First-principles data

At the GGA-PBEsol level, NbCrC (P4/nmm) shows a cell volume per atom of 11.3 Å3/atom.

At the GGA-PBE level, MgZn2O3 (P3m1) (-0.75% biaxial strain in the (0001) plane) shows an out-of-plane strain ε⊥ for the (0001) orientation of 0.544 %.